[r2SCAN meta-GGA] Ti5MoCu2 (space group I4/mmm), neutral Ti vacancy (next to 2 Cu, 4 Mo and 8 Ti), 32-atom cell, from the pure elements: defect formation energy = 1.40 eV
[MACE-MPA-0 (machine-learned potential)] In4CuIr (space group Fmmm), neutral Ir vacancy, 24-atom cell, from the pure elements: defect formation energy = 1.00 eV
[GGA-PBEsol] NiPt2PdGe2 (11-20) surface (space group P3m1), 4.0 Å film: density of states within about 0.2 eV of the Fermi level = 0.678 states/eV per atom
[r2SCAN meta-GGA] Sn3TaS6Se2 (space group Pm), free-standing 2D crystal, 1 layer (remark: doubtful: it includes the strain energy of another functional's geometry): energy of formation = -0.61 eV/atom
[SG4] Ga7P4As2Sb (space group R3m), Si on the Ga site (site 3 of 7), 1 in 21 (remark: doubtful: it includes the strain energy of another functional's geometry): substitution energy = 1.32 eV
[HSE06 hybrid DFT] Al3Ga5As6Sb2 (space group Pm), Se on the Sb site (next to 1 Al and 3 Ga), 1 in 4 (remark: doubtful): substitution energy = 0.10 eV
[SevenNet-0 (machine-learned potential)] AuNiMn4N2 (11-20) surface (space group P-6m2), 5.6 Å film: surface energy = 1.01 J/m2
[r2SCAN meta-GGA] Mg4Ca3 (0001) surface (space group P6_3/m), 8.2 Å film: surface energy = 0.57 J/m2
[r2SCAN+SOC] Al2Y6C (111) surface (space group Fm-3m), 16.6 Å film: density of states within about 0.2 eV of the Fermi level = 0.635 states/eV per atom
[r2SCAN meta-GGA] Ga3AlPt2Rh4Ir2Mn4 (space group Fmm2): density of states within about 0.4 eV of the Fermi level = 0.220 states/eV per atom, spin polarisation near the Fermi level = 48.07 %, largest spin moment on one atom = 3.871 μB
[r2SCAN+rVV10] Ni2As (space group Fm-3m): energy of formation = -0.21 eV/atom
[HSE06 hybrid DFT] TiSc4Sb5 (110) surface (space group I4/mmm), 11.5 Å film: calculated band gap = 0.00 eV
[DFT-LDA] PtCa2As2 (001) surface (space group C2/m), 9.6 Å film: work function = 4.42 eV
[rev-vdW-DF2] Sr2PdAg (space group Fm-3m), (110) surface, 5.3 Å film (remark: doubtful): density of states within about 0.2 eV of the Fermi level = 0.563 states/eV per atom
[PBEsol+DMFT] Fe4CoAl5 (space group P4/mmm): largest lasting moment of a d shell in the paramagnet = 0.621 μB, largest instantaneous moment of a d shell = 1.741 μB
[PET-OMat-S (machine-learned potential)] Ni3N (11-20) surface (space group P6_322), 11.4 Å film: surface energy = 1.82 J/m2
[HSE06 hybrid DFT] SnCu2S2Se (110) surface (space group Cmc2_1), 11.6 Å film: ionization energy = 5.41 eV
[r2SCAN meta-GGA] Zn3ZrY2 (10-10) surface (space group P-3m1), 4.2 Å film: work function = 3.09 eV
[GGA-PBEsol] VMgO3 (110) surface (space group Cmcm), 18.6 Å film: ionization energy = 3.87 eV
[GGA-PBEsol] NiHf4Si (space group P4/mcc), neutral Hf-on-Ni antisite defect, 24-atom cell, from the pure elements: defect formation energy = 2.35 eV
[HSE06 hybrid DFT] VTi3C2N2 (space group P4/mmm), neutral vanadium vacancy, 32-atom cell, from the pure elements (remark: doubtful: it includes the strain energy of another functional's geometry): defect formation energy = 4.71 eV
[HSE06 hybrid DFT] MnSrTeO6 (space group P312), neutral Sr self-interstitial, 27-atom cell: calculated widest gap near the Fermi level = 2.981 eV, calculated gap between filled and empty levels = 2.981 eV, net spin moment of the cell = 11 μB, largest spin moment on one atom = 3.442 μB
[GW (G₀W₀@r2SCAN)] La2MgO4 (space group Cmce), Cu on the Mg site, 1 in 4: calculated widest gap near the Fermi level = 3.853 eV, calculated gap between filled and empty levels = 3.853 eV
[HSE06 hybrid DFT] AlCo2Ir, (110)-oriented slab, about 7 Å thick, with Cu for the outermost Al (remark: doubtful): work function = 4.64 eV
[optB88-vdW] Rh2B, (001)-oriented slab, about 8 Å thick, with Ru for the outermost Rh: density of states within about 0.2 eV of the Fermi level = 1.143 states/eV per atom
[r2SCAN+D3(BJ)] MoTaV2S8 (space group Imm2): net moment = 0.17 μB/atom
[PET-OMat-S (machine-learned potential)] Ir5Ta4Hf (space group P4/mmm): bulk modulus = 249 GPa
[TASK] InRh7 (space group Fm-3m), neutral In vacancy, 32-atom cell: density of states within about 0.4 eV of the Fermi level = 1.074 states/eV per atom
[EAM (force field)] Zr4Mg5 (101) surface (space group I4/mmm), 7.6 Å film: surface energy = 1.29 J/m2
[HSE06 hybrid DFT] SnInAu2 (100) surface (space group Pmmn), 6.4 Å film: calculated band gap = 0.00 eV
[HSE06+D3] YHBrI (space group R3m): calculated band gap = 4.10 eV
[r2SCAN+D3(BJ)-ATM] SnAu2BaSb (100) surface (space group I-4m2), 9.4 Å film: density of states within about 0.2 eV of the Fermi level = 0.462 states/eV per atom